Computed values

Ca₅Ga₆O₁₄ (space group Cmc2₁, No. 36) / DFT-r2SCAN / first-order pressure coefficient of the electronic gap 32.9 meV/GPa / computed band-gap deformation potential dE_g/d ln V -3.49 eV / computed dE_g^dir/d ln V -3.49 eV / incompressibility K 106 GPa
Na₂ZnCoF₆ (space group P2₁/c, No. 14) / r2SCAN+U / enthalpy of formation -2.7 eV atom⁻¹
KLiYCl₅ (space group C2/c, No. 15) / r2SCAN+rVV10 / DOS effective mass md* of the conduction band 3.3 m0 / effective density of states in the conduction band at 300 K 1.5e+20 cm⁻³ / ΔE to next CB 0.14 eV / effective mass (holes) 5.1 m0 / hole density-of-states effective mass 5.7 m0 / VB effective density of states at 300 K 3.4e+20 cm⁻³
Nb4Mn3Fe (space group Pmmm) / DFT-r2SCAN / 44 component of the elastic stiffness tensor in Voigt notation 113 GPa / 55 component of the elastic stiffness tensor in Voigt notation 70.1 GPa / 66 component of the elastic stiffness tensor in Voigt notation 70.7 GPa
Sc₄AsTe₃ (space group I4/mmm, No. 139) / DFT-r2SCAN / shear modulus μ 38.5 GPa / Young's modulus of elasticity 97.3 GPa / Poisson's coefficient ν 0.26 / mass per unit volume 5.42 g cm⁻³ / incompressibility K 68.1 GPa / universal anisotropic index 1.1
Ba2CeBe2As4 (space group C2/m) / r2SCAN+rVV10 / computed bandgap energy 0.7 eV
LiRhF₆ (space group R3̄, No. 148) / r2SCAN shifted to the HSE06 gap / ordinary-ray index of refraction at a wavelength of 589 nm 2.86 / refractive index n in the crystallographic c direction at λ = 589 nm 3.10
Sc₃RuPd₂Ge₃ (space group Amm2, No. 38) / DFT-r2SCAN / Re(ε) at 633 nm 4.8 / imaginary part of the dielectric function at 633 nm 18
K4InNp3Se8 (space group R-3m) / r2SCAN+rVV10 / net magnetic moment μ 0.7 μB per atom
KCr₅O₈ (space group C2/m, No. 12) / DFT-HSE06 / computed min. direct gap 4.43 eV
AgPbSF (space group P4/nmm, No. 129) / DFT-r2SCAN / hole effective mass mh* in the (001) plane 0.59 m0 / c-axis hole mass mh,c 20 m0
La₄Ir (space group I4₁/amd, No. 141) / DFT-r2SCAN / electronic density of states at the Fermi level N(EF) 0.94 per eV per atom
SrPtIn₃ (space group I4mm, No. 107) / DFT-r2SCAN / electronic density of states at the Fermi level N(EF) 0.42 per eV per atom
Ra₄CaCu₂O₆(CO₃) (space group Amm2, No. 38) / DFT-HSE06 (remark: Its Cu is formally divalent, but has no moment here. Opposed spins weren't tried, and may lie lower and have a far wider gap, so this state and its values may be false) / computed bandgap energy 1.9 eV
BiCu₃Se₃ (space group R3̄, No. 148) / r2SCAN shifted to the HSE06 gap / computed absorption onset energy minus bandgap 0.12 eV / photon energy at which the direct absorption coefficient reaches 10 μm⁻¹ 1.58 eV / optical absorption coefficient for vertical transitions at a wavelength of 589 nm 62 per μm / ideal PCE at 0.5 μm absorber thickness (direct transitions only) 30.0 %
Y₂Ru₅ZnB₂ (space group P4/mbm, No. 127) / DFT-r2SCAN / electric field gradient (EFG) Vzz at boron nuclei 0.23 ×10²¹ V/m² / electric field gradient asymmetry η at the boron nucleus 0.47 / absolute value of eQV_zz/h at the boron nucleus 0.223 MHz / position of the highest-frequency peak in the boron NQR spectrum 0.115 MHz
Sc2TeSe (space group P-6m2) / DFT-r2SCAN / N_3d(EF) of Sc in states/(eV·Sc atom) 1.01 / N_5s(EF) of Te in states/(eV·Te atom) 0.005 / N_5p(EF) of Te in states/(eV·Te atom) 0.035 / N_4p(EF) of Se in states/(eV·Se atom) 0.043
TaPt (space group Pmma, No. 51) / DFT-r2SCAN / N(EF) including spin-orbit coupling 0.47 per eV per atom / cohesive energy with SOC 7.00 eV atom⁻¹
Mg₃FeO₄ (space group Fmmm, No. 69) / r2SCAN+U / energy offset ΔE to the next same-spin valence band 1.09 eV
Tm₄Ni₁₃C₄ (space group Cmmm, No. 65) / DFT-r2SCAN / average Bader volume of Tm 14.1 Å³ / average Bader volume of Ni 12.8 Å³ / average Bader volume of C 9.2 Å³
V₃Co₅ (space group Cmmm, No. 65) / DFT-r2SCAN / net magnetic moment μ 0.6 μB per atom
Nb₃BrCl₇ (space group Cm, No. 8) / r2SCAN+rVV10 / energy above the hull (EAH) 6 meV per atom / cohesive energy 4.40 eV atom⁻¹ / mass per unit volume 4.00 g cm⁻³
Nb₄NiBi₂ (space group I4/mcm, No. 140) / DFT-r2SCAN / N_4d(EF) of Nb in states/(eV·Nb atom) 1.12 / N_3d(EF) of Ni in states/(eV·Ni atom) 0.99 / N_6s(EF) of Bi in states/(eV·Bi atom) 0.012 / N_6p(EF) of Bi in states/(eV·Bi atom) 0.19
MgGa₂O₄ (magnesium gallate) (space group R3m, No. 160) / r2SCAN shifted to the HSE06 gap / photon energy at which the direct absorption coefficient reaches 1 μm⁻¹ 4.55 eV / computed absorption onset energy minus bandgap 0.19 eV / photon energy at which the direct absorption coefficient reaches 10 μm⁻¹ 5.53 eV / optical absorption coefficient for vertical transitions at a wavelength of 589 nm 0.00 per μm / ideal PCE at 0.5 μm absorber thickness (direct transitions only) 0.0 %